When the vapor-phase elimination of atomic F from BF(NH2) to give B(NH2) is calculated with PBE0-D3(BJ)//ωB97X-D3(BJ) (remark: not checked against measurements), the energy required to break the bond at T = 0 K is 5.76 eV.
When an O atom (bonded to 2 Ga and 1 Zn; 3.94 Å from the defect) at an O vacancy holding two H (charge +2; as one H on metal and a hydroxyl; the missing O was bonded to 2 In and 2 Zn; nearest metals Zn at 1.9 Å, Zn at 2.0 Å, In at 2.3 Å, In at 2.7 Å and Ga at 3.5 Å) in amorphous InGaZnO4 of low density (5.24 g/cm³) is calculated with DFT (r2SCAN) (remark: not checked against measurements; a learned potential made the glass; without the cell's charged background, about 0.2 eV higher per unit of positive charge; with the core hole its sign may differ), the initial-state ΔBE(O 1s) vs. the O mean in the defect-free film is -0.06 eV and the ΔEB(O 1s, initial state) with respect to the same site in the defect-free cell is 0.14 eV.
We ran transition-state theory on r2SCAN+rVV10 on the reaction N-H* + Hf(MeCp)2Me(OMe) → N-Hf(MeCp)2Me* + MeOH (with that N pulled off the surface, so that the unit has no bond to the surface; Hf(MeCp)2Me(OMe) = methoxo(methyl)bis(methylcyclopentadienyl)hafnium) on AlN(0001) surface terminated by NH2 on three quarters of the top Al and by NH3 on the remaining quarter (1.00 nm² supercell, gas pressure 10 Pa) (remark: this method missed its lab check on sticking probabilities; a higher saddle may lie on the way; a product has no bond to the surface, and might desorb; the polar slab has an unscreened field; with estimated vibrations) and found that its log10 of the site-normalised net rate (s⁻¹) at 150 °C, parallel reactions not considered is -21.7, its log10 of the site-normalised net rate (s⁻¹) at 250 °C, parallel reactions not considered is -17.9, its log10 of the site-normalised net rate (s⁻¹) at 350 °C, parallel reactions not considered is -15.3 and its log10 of the site-normalised net rate (s⁻¹) at 450 °C, parallel reactions not considered is -13.4.
When cubic wolfram in Im-3m (under (110)[1-10] shear, all other stress components relaxed) is calculated with RPBE, the true stress in shear at 1.4% strain is 2.23 GPa, the true stress in shear at 3.5% strain is 5.45 GPa, the true stress in shear at 7% strain is 10.4 GPa, the true stress in shear at 10.5% strain is 14.7 GPa, the true stress in shear at 14% strain is 17.4 GPa and the true stress in shear at 15.8% strain is 17.9 GPa.
When the Si(OH)3(OSi(OH)3) → Si(OH)3(OP(O)(OH)2) step in water (H3PO4 consumed, Si(OH)4 produced) (undissociated species, c = 1 mol/L, pure H2O as implicit solvent only) is calculated with PBE0-D3(BJ)/SMD//B3LYP-D4 (remark: checked against only a few measurements), the ΔrG(25 °C) is 7.2 kJ/mol.
We ran r2SCAN+rVV10//rev-vdW-DF2 on SiCl2I adsorbate on Mo5Si3(110), Si-terminated (remark: the same calculation in rev-vdW-DF2 missed its lab check) and found that its formation energy (gas-phase reference states: HCl, SiH4, HI, H2) is -3.46 eV.
We ran rev-vdW-DF2//r2SCAN+rVV10 on the removal of one surface atom as SiH4(g) on H adsorbed on clean Si(111)-2×2 (adatom and rest-atom structure), 7.8 atoms/nm² (1.53 nm² slab cell) (remark: not checked against measurements; a rebuilt layer, which a real surface needn't reach; an upper bound) and found that its lowest removal energy found among the sites, with any ligands supplied by the surface is 3.35 eV.
When the reaction C4H9S* → C4H8 + SH* at a full inhibitor layer of butanethiol (bound by BuSH → C4H9S* + ½ H2; 6.1 per nm²) on clean (0001) surface of cobalt (in-plane cell area 1.47 nm²) is calculated with RPBE//r2SCAN+rVV10 (remark: r2SCAN+rVV10 missed its lab check on layers' densities and losses; a higher saddle may lie on the way), the Ea is 2.48 eV.
We ran DD-PBE0 on r2SCAN geometries on interstitial Al in amorphous HfO2 (averaged over cells with only the lowest-energy site of each counted) (remark: not checked against measurements; a learned potential made the glass; charge or spin leaves the guest in some cells; a charge between them is left out, as it didn't stay on the guest) and found that its (+3/+1) transition level above the valence band is 4.41 eV.
We ran harmonic transition-state theory on RPBE//rev-vdW-DF2 on Mo(NH2)Br3* dissociation to Mo(NH)Br3* and H* on the Mo/N termination of β-Mo2N(001) and found that its log10(kf/s⁻¹) at 200 °C is 0.6, its log10(kf/s⁻¹) at 300 °C is 2.8 and its log10(kf/s⁻¹) at 400 °C is 4.4.
When one triplet O2 molecule in amorphous SiO2 with one OH group to six Si (modelled as Si36O75H6) (at one cell's lowest site, centred 3 Å from the nearest atom of the undisturbed glass, closest contact O to O 2.97 Å) is calculated with r2SCAN+rVV10 (remark: not checked against measurements; the glass is a bond-switching model; the search can miss sites where the gas takes an electron or reacts), the solution energy (relative to the free gas, negative if bound) is -0.32 eV and the zero-point vibrational energy (ZPVE) correction to the solution energy is 0.02 eV.
When a 5-layer stack of WSe2 in AbA BcB CbC BcB CbC stacking (stacking order: bottom → top, anions: uppercase) is calculated with HSE06 on r2SCAN+rVV10 geometries (remark: not checked against measurements), the calculated energy gap is 1.61 eV.
When gaseous ZnEt(OSiH3) (name: ethyl(siloxo)zinc) is calculated with B2GP-PLYP-D3(BJ)//ωB97X-D3(BJ) (remark: not checked against measurements), the vertical ionization potential is 10.20 eV, the adiabatic ionisation energy is 9.45 eV, the EA (adiabatic) is 0.08 eV and the vertical detachment energy of the anion is 1.10 eV.
When wurtzite BeO containing 4.17 at.% zinc relative to total cations (fully relaxed, single Be46Zn2O48 SQS) is calculated with r2SCAN+rVV10 (remark: not checked against measurements), the open-circuit LA velocity along c, vL^D is 12.19 km s⁻¹.
When As-substituted 2H-WSe2 (P63/mmc, 1.56% of Se replaced, N_As = 5.0×10²⁰ cm⁻³) (bulk layered compound, periodic impurities in the neutral charge state, lattice vectors from r2SCAN+rVV10 before doping, SOC off) is calculated with r2SCAN on r2SCAN+rVV10 geometries (remark: not checked against measurements), the change in VBM energy due to doping, with the host atom cores as reference is 0.058 eV, the spectral weight retained by the valence band edge is 96 %, the fraction of the valence band edge state on arsenic is 2.0 %, the ΔEC on doping (host-core aligned) is 0.021 eV, the spectral weight retained by the conduction band edge is 99 % and the As contribution to the conduction band minimum is 0.2 %.
When interstitial C in zinc-blende Si0.5Ge0.5 (an ordered alloy, charge -1, spin 1/2, about Cs symmetry, nucleus: Ge with 4 Si at 2.37 to 2.40 Å, 3.72 Å from the atom with the most spin, mean of 2 alike) is calculated with hybrid DFT (HSE06) (remark: the isotropic part lacks core polarization), the ⁷³Ge hyperfine principal value A1 (ordered by increasing magnitude) is -12.7 MHz, the ⁷³Ge hyperfine principal value A2 (ordered by magnitude) is -13.1 MHz and the principal ⁷³Ge HFCC of greatest magnitude is -16.6 MHz.
We ran RPBE//rev-vdW-DF2 on the loss of one Br atom from adsorbed MoBr4 to the Mo(110) surface, leaving MoBr3* and Br*, at an iodine precoverage of 5.3 atoms per nm² (slab cell with a surface area of 1.12 nm²) (remark: the layer rearranges into a higher form than its reference, and a lower one may exist; the barrier may be too high, as the path starts above the reactants' lowest state; the barrier may be too low, as DFT didn't follow the whole path) and found that its forward activation barrier from the adsorbed reactant is 1.17 eV and its reverse activation barrier from the separately adsorbed products is 1.90 eV.
We ran LAK on an O vacancy in a stack of monoclinic HfO2(010) between Mo(110) electrodes with 5.6 more O per nm² (9.9 Å from the electrode's outer plane at interface 2, in the monoclinic HfO2, at a site bonded to 3 Hf, 9.4×10¹³ per cm²) (remark: one site in one model; another charge is nearly as low) and found that its defect charge state q at the Fermi level of the electrode is 0.00 e and its number of electrons the electrode gains from the defect, from Bader analysis is 0.00.
When H interstitial in 5:1:6 (In:Ga:Zn) amorphous In-Ga-Zn oxide (q = -1, H attached to an O that binds Zn at 2.05 Å, In at 2.37 Å and In at 2.41 Å, with the second-nearest O 2.22 Å from H) is calculated with DFT (r2SCAN) (remark: a learned potential made the glass; this method's wavenumbers just missed their lab check), the harmonic wavenumber of the O–H stretching mode is 3666 cm-1, the length of the O–H bond is 0.970 angstrom and the net charge on H by Bader partitioning is 0.55 e.
We ran CCSD(T)//ωB97X-D3(BJ) on the gas-phase ion-pair formation e⁻ + CH3F → CH2F⁺ + H⁻ + e⁻ (remark: not checked against measurements) and found that its minimum energy thermochemically required for the reaction at 0 K is 12.56 eV.
We ran DFT (r2SCAN) on Ir incorporated on the In sublattice in zinc-blende indium monophosphide (N↑ − N↓ equivalent to 0 μB at q = +2 and 1 μB at q = +1) (remark: such energies were too low in their lab check) and found that its vertical PL energy, conduction band electron captured by the defect at q = +2 is 0.69 eV, its vertical photoionization energy for electron emission from charge state +1 is 0.98 eV and its vertical photoionisation energy for hole release from charge state +2 is 0.34 eV.
We ran r2SCAN+rVV10 on the reaction Mo(CO)6 → Mo(CO)5* + CO at a full inhibitor layer of (dimethylamino)trimethylsilane (bound by SiMe3(NMe2) + H* → SiC3H9* + C2H7N; 2.8 per nm²) on amorphous SiO2 with 4.1 OH/nm² (in-plane cell area 1.45 nm²) (remark: not checked against measurements; one patch of a glass that a learned potential made; the slab has a lower form) and found that its transition-state energy relative to the separated reactants is 1.58 eV, its activation energy Ea referenced to the adsorbed state is 2.13 eV, its transition-state energy difference between the inhibited and uninhibited surfaces (inhibited − uninhibited, each at its best site) is 1.21 eV, its energy change of reaction from isolated reactants to adsorbed products is 1.04 eV and its reaction energy to the fully separated products, referenced to the separated reactants is 1.04 eV.
We ran HSE06 ΔSCF on r2SCAN geometries on an O atom (neighbours Zn at 2.00 Å (which has 4 O), In at 2.09 Å (5 O), In at 2.21 Å (6 O), Zn at 2.33 Å (5 O)) in amorphous indium zinc oxide with an atomic In:Zn ratio of 1:2 (defect-free, melt-quenched sample 1) (remark: not checked against measurements; a learned potential made the glass) and found that its O 1s core-level shift (CLS) from the mean O binding energy in the pristine film is -0.30 eV.
When the reaction O-H* + Mo(NtBu)2(NMe2)2 → O-Mo(NtBu)(NHtBu)(NMe2)2* (Mo(NtBu)2(NMe2)2 = bis(tert-butylimido)bis(dimethylamido)molybdenum) on amorphous TiO2 with 4.1 OH per nm² (1.46 nm² cell) is calculated with r2SCAN+rVV10 (remark: this method missed its lab check on barriers; one patch of a glass that a learned potential made), the activation energy Ea referenced to the adsorbed state is 0.31 eV and the transition-state energy relative to the separated reactants is -1.56 eV.
When the gas-phase ion-pair formation e⁻ + AlMe2Cl → AlMeCl⁺ + CH3⁻ + e⁻ is calculated with PBE0-D3(BJ)//ωB97X-D3(BJ) (remark: not checked against measurements), the minimum energy thermochemically required for the reaction at 0 K is 10.49 eV.
We ran rev-vdW-DF2 on the elementary step CNH* + * → CN* + H* on Cu(111) (remark: not checked against measurements) and found that its ΔE_rxn (species adsorbed separately) is -0.15 eV.
We ran B2GP-PLYP-D3(BJ)//ωB97X-D3(BJ) on the gas-phase dissociative electron attachment e⁻ + Mo(OMe)3 → Mo(OMe)2 + OCH3⁻ (remark: not checked against measurements; a ground state's spin is unsure) and found that its minimum energy thermochemically required for the reaction at 0 K is 2.46 eV.
We ran PBEsol on r2SCAN geometries on an extra Mo atom in amorphous W2N (relaxed from the largest voids, mean over sites) (remark: not checked against measurements; a learned potential made the glass; the glass settled further at some sites) and found that its formation energy with μ_Mo = E(bulk Mo) is 0.40 eV.
When the gas-phase reaction Al(CH3CH2CH2CH2)(CH3)2 → AlH(CH3)2 + CH3CH2CHCH2 is calculated with optB88-vdW//PBE0-D3(BJ) (remark: the same calculation in ωB97M-V missed its lab check), the enthalpy of reaction at 298 K is 105.4 kJ/mol.
We ran RPBE//rev-vdW-DF2 on SiI4 adsorbed on Si-terminated TiSi(210) (axes b < c < a) (remark: the same calculation in rev-vdW-DF2 missed its lab check on binding energies; an adsorbate has partly split; some starts fell apart, so it may be short-lived) and found that its Gibbs free energy change on adsorption (harmonic) at 200 °C and 10 Pa is 0.46 eV, its Gibbs free energy change on adsorption (harmonic) at 300 °C and 10 Pa is 0.71 eV and its Gibbs free energy change on adsorption (harmonic) at 400 °C and 10 Pa is 0.95 eV.
We ran ωB97M-V//ωB97X-D3(BJ) on NH2 elimination from gaseous AlH(NH2)⁺ yielding AlH⁺ (remark: not checked against measurements) and found that its E_diss at 0 K is 4.42 eV.
We ran DFT-PBEsol on a (110) MgO/BeO superlattice in the rock-salt structure (1 and 1 cation planes in turn, stress-free, space group P21, pseudocubic axes a ≤ b, single domain at 0 K and fixed strain) (remark: not checked against measurements; the rock-salt cell is probably only metastable; r2SCAN+rVV10 misses the rise in permittivity seen in real (Be,Mg)O films) and found that its k value normal to the layers between fields of ±1 MV/cm is 8.09, its ΔP⊥ at an out-of-plane field of 1 MV/cm is 0.63 μC cm⁻² and its energy-storage density W at E = 1 MV/cm (E ⊥ layers) is 0.31 J/cm³.